DFT results

an isolated slab with 6 metal-atom layers built from bulk P21/c Hf₀.₅Zr₀.₅O₂ in the (001) orientation (Hf and Zr in alternate planes, 2×1 cell, bare, doped with 1 Ti for Hf per 53 Å² cell, dopants in the middle layers) was studied in one-shot HSE06 on r2SCAN+rVV10 orbitals and geometries (remark: not checked against measurements), where its solution energy (taking up rutile TiO2 and giving off monoclinic HfO2) equals 0.286 eV per Ti.

Within r²SCAN, an O atom (bonded to 3 In; 2.46 Å from the defect) at an O vacancy (charge +2; the missing O was bonded to 3 In and 1 Ga; nearest metals In at 2.4 Å, In at 2.5 Å, In at 2.5 Å, Ga at 2.5 Å and Ga at 3.2 Å) in a-InGaZnO (In:Ga:Zn = 1:4:1) (remark: such values missed their lab check; a learned potential made the glass; includes a lasting rearrangement of the glass) is found to have a quadrupole coupling C_Q of ¹⁷O of 5.37 MHz and a field-gradient asymmetry η of 0.48.

Within GGA-PBEsol, a (110) superlattice of perovskite BaTiO3 and BaZrO3 (1 and 1 cation planes in turn, stress-free, space group P4mm, pseudocubic axes a ≤ b) (remark: the same calculation in PBEsol on the r2SCAN+rVV10 structure missed its lab check) is found to have an optical permittivity along a of 5.48, an optical permittivity along b of 5.48 and an optical permittivity along c of 5.08.

a near-interface oxygen interstitial in a-HfO₂/ML-MoS₂ (at a depth of 5.5 Å in amorphous HfO₂ from interface 1, bonded to 1 Hf + 1 O for q = +1 and to 3 Hf for q = -2) was studied in r2SCAN+rVV10 (remark: one site in one model; includes a wider rearrangement of the stack; the defect moves or rebonds away from this site; its depth differs with its charge; the same calculation in HSE06 missed its lab check), where its effective correlation energy U (charge 0) equals 0.93 eV and its effective correlation energy U (charge -1) equals -0.04 eV.